When aqueous [AgCl2]⁻ (linear, singlet) is calculated with B3LYP-D4/C-PCM with no outer waters, the bond length from Ag to Cl is 2.374 Å.